First-principles data

OH-terminated α-cristobalite SiO2(101) with 4.9 single Si-OH groups per nm², band of the rock of CH3 bonded to Si (mixed with the antisymmetric Si-C stretch of CH3 bonded to Si; the 2nd highest in wavenumber of 3 such; 2 modes per cell) at the reacting site before the step O-SiMe3* + MoO2Cl2 → O-MoO2Cl* + SiMe3Cl (earlier: SiMe3(NMe2) binds at O-H and loses NMe2 as HNMe2), slab model with a cell area of 1.6 nm²
functional: r2SCAN+rVV10
remark: such values missed their lab check in r2SCAN+rVV10
harmonic wavenumber (intensity-weighted mean): 763 cm-1
harmonic wavenumber with D in place of H: 622 cm-1

(-111) facet of monoclinic HfO2 hydroxylated to 2.3 terminal and 2.3 bridging OH sites per nm², gain peak (mostly the umbrella of CH3 bonded to In) in the infrared difference spectrum (after less before, reacting groups only, field normal to the surface, 20 cm-1 line width) of the step O-H* + InMe3 → O-InMe2* + CH4, slab model with a cell area of 1.3 nm²
functional: r2SCAN+rVV10
remark: such values missed their lab check in r2SCAN+rVV10; noisy force constants; the product may have lower forms
harmonic wavenumber: 1185 cm-1

otherwise H-saturated Si(110) surface, band of the bend of SiH bonded to three Si (8 modes per cell) at the reacting site after the step GeCl4(g) → GeCl3* + Cl* (at two bonded surface atoms (bare Si and bare Si)), slab model with a cell area of 1.3 nm²
functional: DFT-PBEsol
remark: the product may have lower forms
harmonic wavenumber (intensity-weighted mean): 590 cm-1

β-phase Si3N4 (0001) surface with areal densities of 6.0 NH2/nm² and 6.0 NH/nm², band of the wag of NH2 bonded to Hf and Si (mixed with the twist of NH2 bonded to Hf and Si; the highest in wavenumber of 3 such; one mode per cell) at the reacting site after the step N-H* + HfCl4 → N-HfCl3* + HCl, slab model with a cell area of 1.5 nm²
functional: rev-vdW-DF2
remark: such values missed their lab check in r2SCAN+rVV10; the product may have lower forms
harmonic wavenumber: 924 cm-1